## Zr2AlSi (P21/m), no spin
r2SCAN results
average volume per atom: 18.8 Å3/atom